RuCoSrAs2 [No. 119] by DFT-r2SCAN -> formation enthalpy -0.67 eV/atom
Cu2O [No. 227] by DFT-HSE06 -> formation enthalpy -0.42 eV/atom; vs expt.: Cu2O (Pn-3m): formation enthalpy = -41 kcal/mol